Simulation summary

[LAK on r2SCAN geometries] amorphous InGaZnO_x (In/Ga/Zn molar ratio 3/2/1), O atom (bonded to 2 In and 1 Zn at 1.93 to 2.14 Å), melt-quench model no. 8, without defects (remark: such values missed their lab check; a learned potential made the glass): quadrupole coupling C_Q of ¹⁷O = 3.67 MHz
[optB88-vdW//rev-vdW-DF2] Al(C2H5)3 adsorbed on Al-terminated γ-TiAl(110) precovered with 8.8 Cl per nm², slab cell with a surface area of 1.37 nm² (remark: the same calculation in rev-vdW-DF2 missed its lab check on clean surfaces; the surface itself rearranges; the layer rearranges into a lower form than its reference; an adsorbed state may be short-lived; the search may have missed a lower arrangement of the layer; may include a further rebuilding of the surface; the layer is metastable): adsorption energy (negative if bound) = -0.86 eV
[TASK on r2SCAN geometries] BAs (F-43m) at a substitutional Te doping level of 5.7×10²⁰ cm⁻³ (As-site dopant fraction x = 1.56%), periodically doped with neutral impurities, r2SCAN cell parameters from before doping, excluding SOC (remark: not checked against measurements): band velocity relative to the undoped band's (corrected for the array's band folding, at the Fermi surface) = 0.99, spectral weight kept by the unfolded band (at the Fermi surface) = 95 %, share of the band on Te (at the Fermi surface) = 4.7 %, share of the band on the replaced atom before doping (at the Fermi surface) = 0.9 %
[ωB97M-V//r2SCAN+rVV10] sixfold-coordinated site on the α-AlF3 (01-12) surface, reaction Al* + 3 F* + 2 Hacac(g) → Al vacancy + AlF(acac)2(g) + 2 HF(g) at a top Al atom (originally bonded to 6 F), 1.92 nm² slab cell (remark: r2SCAN+rVV10 missed its lab check on which materials etch): overall reaction energy per atom removed = 4.34 eV
[rev-vdW-DF2] IrCl3 on the (111) surface of iridium precovered with 7.8 CH3 species per nm², slab cell with a surface area of 1.03 nm² (remark: this method missed its lab check on clean surfaces; it may split as it lands): change in adsorption energy from the clean surface (positive if weaker) = 2.31 eV
[r2SCAN+rVV10] single Pd adatom on clean GaAs(110) (remark: it lies within the top layers, so is no ordinary adatom): distance to the nearest Ga atom (at its lowest site) = 2.47 Å, height above the clean surface's outermost atom (at its lowest site) = -0.50 Å, Bader charge (at its lowest site) = -0.25 e, magnitude of its Hirshfeld spin moment (at its lowest site) = 0.00 μB
[ωB97M(2) with measured sublimation enthalpies] the reaction Ni(iPr-dad)2(g) + 10 CH3CH2OH(g) → Ni(s) + 10 CH2CHOH(g) + 4 HCN(g) + 12 CH4(g), iPr-dad: 1,4-diisopropyl-1,4-diazabutadiene (remark: the same calculation in ωB97M-V missed its lab check): reaction enthalpy at 298 K = 8.08 eV
[RPBE] grain-boundary Si in fcc Cu (Σ19 symmetric tilt, (331) plane, [1-10] axis), A = 1.11 nm² per solute (remark: only its sign in r2SCAN was checked against measurements): Rice-Wang change in the work of separation per solute atom (negative if embrittling) (solute at its most stable site on either fracture surface) = -0.10 eV
[ωB97X-D3(BJ)] the gas-phase oxidative addition Ni(CO)3 + HF → NiHF(CO)3 (remark: the path may end in a higher isomer of the product): reaction entropy at 298 K and 1 bar = -127.7 J/(mol K), zero-point contribution to the reaction enthalpy = 1.1 kJ/mol
[HISS] N on O's site near the interface of amorphous Al2O3 on amorphous InGaZnO4, 0.4 Å into the amorphous Al2O3 from interface 2, at a site bonded to 2 Al + 2 In, Fermi level at the VBM of amorphous InGaZnO4, against N2 molecules and O2 molecules (remark: one site in one model; includes a wider rearrangement of the stack; not converged with the cell's size; not checked against measurements): formation energy (charge +3) = -2.01 eV
[ωB97M-V/SMD//B3LYP-D4] Si–N bond scission in aqueous SiF3-NHSi(CH3)3, a molecular model of SiCN, by H2O with the aid of H3PO4, associative pathway, 3 additional explicit waters, etchant concentration 1 mol/L (remark: this method missed its lab check; the change with temperature is unreliable; ωB97M-V's Si-N barriers are far below those from measured etch rates): Gibbs energy barrier at 80 °C (largest rise from the reactants or any minimum reached first) = 59.7 kJ/mol, log10 of the Eyring rate per bond in s⁻¹ (80 °C, 1 mol/L of etchant) = 4.0, Gibbs energy barrier at 160 °C (largest rise from the reactants or any minimum reached first) = 61.0 kJ/mol, log10 of the Eyring rate per bond in s⁻¹ (160 °C, 1 mol/L of etchant) = 5.6
[r2SCAN+rVV10] monoclinic (P21/c) Hf0.5Zr0.5O2 with La on 12.5% of the cation sites and F on 6.25% of the anion sites, stress-free, one quasi-random Hf14Zr14La4O60F4 cell: mean bond length of Zr = 2.145 Å
[RPBE on r2SCAN geometries] tantalum hemicarbide [P-3m1], palladium diffusion via vacancies, Ta-site substitutional–vacancy pair, vacancy also on the Ta site (remark: not checked against measurements): solute-vacancy binding energy (positive if they attract) = 0.81 eV
[HSE06 + one-dimensional multiphonon theory] β-Ga2O3 [C2/m], S on O's site next to a vacancy of Ga, on the Ga site with 4 O neighbours at a mean 1.84 Å and the O site with 3 Ga neighbours at a mean 1.87 Å, net spin 0 μB at charge +3 and 1 μB at charge +2 (remark: it has rearranged away from the named sites; the same atoms are lower as another defect; one charge is never the lowest (negative U); one vibration describes it poorly; from an extrapolated curve; such values missed their lab check badly, and real capture can be far faster): direct multiphonon capture cross-section at 150 K (electron capture at charge +3) = 2.4e-14 cm²
[PBEsol at r2SCAN's lattice] gallium nitride, beryllium-boron pair (BeGa–BGa), q = 0, point group Cs: mean distance from B to 3 N neighbours (for the defect's B) = 1.631 Å, mean distance from Be to 3 N neighbours (for the defect's Be) = 1.715 Å
[r2SCAN+rVV10//rev-vdW-DF2] reaction EtCpH* → (EtCp)* + H* on Si-terminated NiSi2(111) precovered with 13.0 Si per nm², 1.15 nm² cell, EtCpH: 1-ethylcyclopentadiene (remark: the same calculation in rev-vdW-DF2 missed its lab check on clean surfaces' barriers; the surface itself rearranges; the layer rearranges into a higher form than its reference, and a lower one may exist; the barrier may be too high, as the path starts above the reactants' lowest state): reverse activation barrier from the separately adsorbed products = 1.40 eV
[r2SCAN] interstitial C near the interface of SiO2 on 4H-SiC(11-20), 4.6 Å into the amorphous SiO2 from interface 2, bonded to 1 O + 1 Si at charge +2, bonded to 1 O + 2 Si at charge -2 (remark: one site in one model; shallow levels aren't counted; includes a wider rearrangement of the stack; its rebonding leaves an atom further out short of a bond): stable charge with the Fermi level at the VBM of 4H-SiC = 2 e, stable charge with the Fermi level at the CBM of 4H-SiC = -1 e
[rev-vdW-DF2] α-cristobalite SiO2(101) slab bearing 4.9 single silanols (≡Si-OH) per square nanometer of surface, band of the Si-O stretch of OH bonded to Si (mixed with the bend of OH bonded to Si; motion of the slab's own bonds; the lower in wavenumber of 2 such; one mode per cell) at the reacting site before the step Zr-O-H* + Hf(NMe2)4 → Zr-O-Hf(NMe2)3* + HNMe2 (earlier: ZrCl4 binds at O-H and loses Cl as HCl, then H2O replaces the grafted group's Cl with OH, releasing HCl (three times)), 1.6 nm² per periodic cell (remark: not checked against measurements): infrared intensity (per cell, field normal to the surface) = 49 km/mol
[optB88-vdW//rev-vdW-DF2] elementary step Si3H8* → SiH3SiHSiH3* + H* on the Co/Si-terminated CoSi(100) surface precovered by 2.6 acac nm⁻², 1.56 nm² cell, acac: acetylacetonate (remark: the same calculation in rev-vdW-DF2 missed its lab check on clean surfaces' barriers): reverse activation barrier from the separately adsorbed products = 0.17 eV, energy of the transition state relative to the gas-phase reactant = -1.14 eV
[r2SCAN+rVV10] clean Pd(111), C atom (in C2H5Zn; bonded to 2 H, C and Zn) of the adsorbed product of the step ZnEt2 → ZnEt* + Et*, surface coverage 0.95 nm⁻² (remark: the product may have lower forms): bond length C-H = 1.09 Å, bond length C-C = 1.53 Å, bond length C-Zn = 1.96 Å, height above the adsorbate-free surface's top heavy atom = 3.8 Å
[r2SCAN] amorphous InGaZnO_x (In/Ga/Zn molar ratio 2/1/3), O atom (bonded to 1 In, 1 Ga and 2 Zn; 3.08 Å from the defect) at an O vacancy holding one H (charge -1; as H on metal; the missing O was bonded to 2 In and 1 Ga; nearest metals Ga at 2.0 Å, In at 2.4 Å, In at 2.4 Å, Zn at 3.1 Å and Ga at 3.1 Å) (remark: not checked against measurements; a learned potential made the glass; it may ionize in a larger cell; metals trap two of the electrons, and in HSE06 such forms are almost never as stable as charge +1; includes a lasting rearrangement of the glass; without the cell's charged background, about 0.2 eV higher per unit of positive charge; with the core hole its sign may differ): initial-state O 1s binding-energy shift (relative to its element's mean in the defect-free film) = 0.27 eV, initial-state O 1s binding-energy shift (relative to the same atom without the defect) = 0.20 eV
[CCSD(T)//ωB97X-D3(BJ)] gas-phase ligand exchange between ZrH3F and SiH4 to form ZrH4 and SiH3F (remark: not checked against measurements): reaction enthalpy at 298 K = 128.1 kJ/mol
[HSE06] c-boron nitride, He(i) migration, path: the lowest for long-range travel, charge 0 (remark: not checked against measurements): lowest principal value of the saddle's elastic dipole less the ground state's orientation average (positive if it expands the crystal) = -10.4 eV, middle principal value of the saddle's elastic dipole less the ground state's orientation average (positive if it expands the crystal) = 10.9 eV, highest principal value of the saddle's elastic dipole less the ground state's orientation average (positive if it expands the crystal) = 10.9 eV
[r2SCAN] a-GaZnO (Ga:Zn = 1:1), O atom (bonded to 1 Ga and 2 Zn; 3.03 Å from the defect) at interstitial H (charge +1; as a hydroxyl; nearest metals Zn at 2.4 Å, Zn at 2.4 Å, Zn at 2.6 Å, Ga at 2.7 Å and Zn at 2.7 Å) (remark: not checked against measurements; a learned potential made the glass; includes a lasting rearrangement of the glass; without the cell's charged background, about 0.2 eV higher per unit of positive charge; with the core hole its sign may differ): initial-state O 1s binding-energy shift (relative to its element's mean in the defect-free film) = -0.33 eV, initial-state O 1s binding-energy shift (relative to the same atom without the defect) = -0.02 eV